DFT results

crystal  space group  method  result
Ba2HfO4  I4/mmm  HSE06, with r2SCAN's spin-orbit correction  theoretical photodiode band gap 4.85 eV
hexagonal yttrium gold silicide (YAuSi)  #189  r2SCAN, with independent particles  film extinction coefficient at 248 nm 2.15; real part of the film's complex refractive index at 248 nm 1.68
hexagonal titanium indium nitride (Ti2InN)  #194  PBEsol with the coupling to phonons  γ 7.19 mJ/(mol K²)
Pb2P2Se6  P21/c  AMSET without the carriers' screening of phonons (r2SCAN's bands fitted to HSE06's, with spin-orbit coupling)  fraction of hole scattering due to polar phonons in the pure crystal at 900 K 97 %; ratio of the maximum p-type power factor along the best axis to the worst-axis power factor at the same carrier concentration (AMSET, 900 K) 1.5; (S²σ)_max for hole doping along the highest-PF axis (AMSET, T = 900 K) 3.3 μW/(cm K²); AMSET electrical conductivity at 900 K for a hole concentration of 10¹⁹ cm⁻³ 1 S/cm; hole mobility at p = 10¹⁹ cm⁻³ and 900 K (AMSET) 1 cm²/(V s)